Simulation summary

LDA run on Sn3PtSe8 in P-3m1, +2% biaxial strain in the (0001) plane, other dimensions held finished: computed band gap Eg = 0.0 eV